{"formula": "α-GaN", "case": "V_Ga–S_N center, charge 0, spin 1, about C1 symmetry, nucleus: Ga with 4 N at 1.93 to 1.96 Å, 1.93 Å from the atom with the most spin, the lower in isotropic coupling's size of 2 such", "xc": "r2SCAN on HSE06 geometries", "remark": "the isotropic part lacks core polarization; in a test radical the isotropic part was over 25% off the all-electron value", "⁶⁹Ga isotropic hyperfine coupling [MHz]": -51.2, "⁶⁹Ga anisotropic hyperfine parameter b (A∥ = a + 2b) [MHz]": 0.70}